Calculated properties

Within r2SCAN+rVV10, isolated Y atom on defective free-standing ML 1T-HfSe₂ (one V_Se, upper Se sublayer) (at the saddle point for penetration through the sheet) (remark: the spin state depends on the k-mesh) is found to have a Hirshfeld moment of Y of 0.05 μB and a net spin moment of 1 μB. one Y atom on free-standing graphene with a divacancy whose 4 rim atoms each carry one H (at its deepest site) was studied in r2SCAN+rVV10 (remark: the spin state depends on the k-mesh), where its Hirshfeld moment of Y equals 0.00 μB and its net spin moment equals 0 μB.